{"formula": "WSSe", "case": "two-dimensional crystal", "xc": "r2SCAN+rVV10", "remark": "doubtful", "EA [eV]": 3.32}
{"formula": "indium(II) selenide (InSe)", "case": "two-dimensional crystal, two monolayers stacked with a 180° twist, selenium above selenium", "xc": "r2SCAN", "EA [eV]": 4.42}
{"formula": "ZrNBr", "case": "sheet, two layers, parallel, Br over N", "xc": "PBE+D3(BJ)", "EA [eV]": 4.61}
{"formula": "ordered In0.5Ga0.5Se", "case": "two-dimensional crystal", "xc": "r2SCAN+rVV10", "remark": "doubtful", "EA [eV]": 4.35}
{"formula": "tungsten(IV) selenide (WSe2)", "case": "two-dimensional crystal, two monolayers stacked with a 180° twist, selenium above selenium", "xc": "HSE06@PBE", "EA [eV]": 3.27}
{"formula": "indium(II) telluride (InTe)", "case": "two-dimensional crystal, two monolayers stacked with a 180° twist, tellurium above tellurium", "xc": "optB86b-vdW", "EA [eV]": 4.18}
{"formula": "InGaSSe", "case": "sheet, two layers, parallel, Se over S", "xc": "r2SCAN+D3(BJ)", "remark": "doubtful", "EA [eV]": 4.46}
{"formula": "BiSbSe2Te", "case": "two-dimensional crystal, 180°-twisted bilayer, Se-on-Te stacking", "xc": "PBE+D3(BJ)", "EA [eV]": 4.66}